DFT results

Task: estimate the LAK on r²SCAN geometries result for an O atom (bonded to 1 In and 2 Ga at 1.86 to 2.17 Å) in amorphous InGaZnO4 of low density (5.24 g/cm³) (defect-free, quenched sample 8) (remark: such values missed their lab check; a learned potential made the glass).
Answer: quadrupole coupling C_Q of ¹⁷O 5.21 MHz